Computed values

formula  symmetry  case  functional  remark  result
BeWO4  I41/amd  -  DD-r2SCANH with spin-orbit coupling  -  smallest vertical gap relative to the band gap Eg, both from DD-r2SCANH 0.18 eV
gamma-cuprous iodide  F-43m, no. 216  -  r2SCAN+rVV10 with the gap of HSE06, with independent particles  -  extinction coefficient κ of the film at a wavelength of 193 nm 1.17; 193 nm refractive index (RI) of the film 2.12
BeNiSi  Pnma, no. 62  -  PBEsol  -  E_form -0.40 eV atom⁻¹
CuAu-ordered copper aluminium diselenide  -  -  TASK  -  excess of the minimum direct energy gap over Eg (DFT, TASK functional) 0.00 eV
Co2CaGeO6  C2/m, no. 12  temperature: 300  Boltzmann equation in PET-MAD, on a structure that the potential relaxed and DFT didn't  -  average lattice thermal conductivity at 300 K from the Boltzmann transport equation with a machine-learned potential 15.93 W/m-K; highest principal lattice thermal conductivity at 300 K from the Peierls–Boltzmann equation with a machine-learned force field 21.32 W/m-K; κL along the lowest-κ direction at 300 K (MLIP, BTE) 6.56 W/m-K; ratio of κL along the most conductive direction to that along the least conductive at 300 K (Boltzmann transport, ML interatomic potential) 3.25; κL,avg (300 K, isotopically pure, BTE, MLIP) 16.33 W/m-K; phonon ⟨Γ/ω⟩ at 300 K (MLIP, BTE) 0.89 %
RuSbAs  P2_1/c, no. 14  -  r2SCAN+rVV10  -  E_form -0.36 eV atom⁻¹
AgCa2O3  Aem2, no. 39  -  r²SCAN  -  volumetric mass density 4.82 g/cm^3; decomposition energy (negative if stable) 18 meV per atom; atomisation energy per atom 4.81 eV atom⁻¹
monazite-type praseodymium orthovanadate  -  -  r2SCAN+U  4f moments left out  net spin moment 0.00 μB per atom